Calculated properties

When the reactant complex of the gas-phase protolysis Al(CH3CH(CH3)O)(CH3)F + HF → Al(CH3CH(CH3)O)F2 + CH4 (2S+1 = 1) is calculated with ωB97X-D3(BJ), the entropy at 298 K and 1 bar relative to the separated reactants is -129.7 J/(mol K) and the total Hirshfeld charge on the first reactant's atoms is -0.14 e.

We ran HSE06-D3(BJ)//r²SCAN+rVV10 with a CCSD(T) cluster correction on the etch step (*CH2)SiF3 + HF(g) + NH3(g) → *CH3 + NH3(g) + SiF4(g) (HF breaking the last Si-C back bond, with NH3 as the proton's relay) on α-cristobalite SiO2(101) surface with 4.9 single silanols/nm² (supercell cross-section 1.63 nm²) (remark: r2SCAN+rVV10 missed its lab check on barriers; a barrierless path may exist; a higher saddle may lie on the way; a proton is already shared or passed in the adsorbed state; the saddle covers only a later part of the step) and found that its activation barrier (from the adsorbed state) is 1.60 eV.

When S at the coincidence interface of Ir(111) with N-terminated wurtzite AlN(000-1) (one solute atom per 0.77 nm², matched at 4:3 surface cells, rotated by 30°, AlN strained by 1% and 1%) is calculated with r2SCAN (remark: this method missed its lab check; an idealized interface, with no sites tried inside the AlN; the fracture surfaces are metastable; includes a transfer of charge that parted faces wouldn't have), the Rice-Wang change in the work of separation per solute atom (negative if embrittling) (solute on the AlN fracture surface) is -1.02 eV and the change in the work of separation per area (solute on the AlN fracture surface) is -0.21 J/m².

When a surface Si atom (bonded to 3 Si, and to N of the adsorbate; 0.4 Å below the adsorbate-free surface's top heavy atom) beside reacted SiH2(NHtBu)2 (split into C8H21N2Si (on Si) and H (on Si)) on clean (100) surface of silicon with p(2×2) ordering of buckled dimers (at a coverage of 0.42/nm²) is calculated with PBEsol ΔSCF on r²SCAN+rVV10 geometries (remark: its lab check passed, but had no case like this; other products may be lower), the core-level Si 2p3/2 binding energy (from the vacuum level of the adsorbate-free surface, calibrated to one measured line) is 105.01 eV and the core-level Si 2p3/2 binding-energy shift (relative to the substrate's own line) is 0.67 eV.

When SiCl4 on Ni/Si-terminated NiSi(111) with 1.3 iPr-amd nm⁻² preadsorbed (1.54 nm² cell, iPr-amd: N,N'-diisopropylacetamidinate) is calculated with r²SCAN+rVV10//rev-vdW-DF2 (remark: the same calculation in rev-vdW-DF2 missed its lab check on clean surfaces; the clean surface's cell may differ in width), the change in adsorption energy from the clean surface (positive if weaker) is -0.04 eV.

When Se on As's site in Ga7AlAs8 (space group F-43m) (an ordered alloy, on the 16e site with 1 Al + 3 Ga neighbours at a mean 2.45 Å, with the pure elements as reservoirs) is calculated with rev-vdW-DF2 with HSE06 band edges (remark: not checked against measurements), the formation energy with Fermi level in mid gap is -0.14 eV and the most stable charge with Fermi level in mid gap is 1 e.

When an O atom (bonded to 2 Ga and 1 Zn; 2.92 Å from the defect) at interstitial H (charge -1; as H on metal; nearest metals Ga at 1.5 Å, Zn at 2.0 Å, Ga at 3.0 Å, Ga at 3.3 Å and Ga at 3.3 Å) in non-crystalline Ga-Zn oxide of metal composition Ga:Zn = 5:1 is calculated with r2SCAN (remark: such values missed their lab check; a learned potential made the glass; usually not the lowest form at this charge; includes a lasting rearrangement of the glass), the quadrupole coupling C_Q of ¹⁷O is -5.64 MHz and the field-gradient asymmetry η is 0.85.

We ran rev-vdW-DF2 on a bilayer of SnSSe (Se-Sn-S from the bottom) on SnSSe (S-Sn-Se from the bottom) in AbC AcB stacking (stacking notation starts at the bottom, capitals mark anions) (remark: not checked against measurements) and found that its electrostatic potential step (vacuum above minus below) is 13.2 mV, its interlayer shear mode of rigid layers is 18.8 cm-1, its interlayer breathing mode of rigid layers is 29.1 cm-1 and its mean electrostatic potential at the upper layer's atoms minus the lower's is 14.0 mV.

When an O atom (neighbours Zn at 2.06 Å (which has 4 O), In at 2.17 Å (5 O), In at 2.18 Å (6 O), In at 2.18 Å (5 O); 3.25 Å from the defect) at an O vacancy (charge 0; the missing O was bonded to 3 In and 1 Zn; nearest metals In at 1.6 Å, Zn at 1.8 Å, In at 2.0 Å, In at 2.9 Å and In at 3.7 Å) in amorphous In-Zn oxide (In:Zn = 2:1) is calculated with LAK on r²SCAN geometries (remark: such values missed their lab check; a learned potential made the glass; includes a lasting rearrangement of the glass; the sign means little, as η is near 1), the quadrupole coupling C_Q of ¹⁷O is -1.04 MHz and the field-gradient asymmetry η is 0.96.

We ran ωB97M-V/C-PCM//B3LYP-D4 on Si–N bond cleavage in the silicon nitride cluster model Si(NH2)F2-N(SiH3)2 by HF with H3PO4 in aqueous solution (3 extra explicit H2O, [preassociated etchant] = 1 M, associative mechanism) (remark: this method missed its lab check; in ωB97M-V/SMD it lies below a neighboring minimum, so is no barrier from that side) and found that its Gibbs energy of the third transition state relative to the separated reactants (2 H transfers, 25 °C) is -40.7 kJ/mol.

When randomly placed Br atoms on Mo sites in molybdenum (Mo) (space group Im-3m, no. 229) (N_defects/N_sites = 6.0/100) is calculated with LDA on PBEsol geometries, the density of states at the Fermi level is 0.64 states/(eV atom).

We ran CCSD(T)//ωB97X-D3(BJ) on the gas-phase dissociative electron attachment e⁻ + GaMe(NEt2) → GaMe + NEt2⁻ (remark: not checked against measurements) and found that its thermochemical threshold energy at 0 K is 0.86 eV.